Calculated properties

- Fr4TlF5 (I4), Cl substituting for F (5-fold site), 1 in 15: r2SCAN ΔE_sub 1.77 eV
- ScIn2N3 (P-3m1), Mg substituting for Sc, 1 in 4: r2SCAN ΔE_sub 3.57 eV
- SrSiO3 (strontium metasilicate) (Pm-3m, cubic), Ni on the Si site, 1 in 8: LDA (remark: doubtful: it includes the strain energy of another functional's geometry) ΔE_sub 8.00 eV
- Sr2RhPt3Si4 (P-4m2, tetragonal), Eu on the Sr site, 1 in 8: PBEsol ΔE_sub -0.62 eV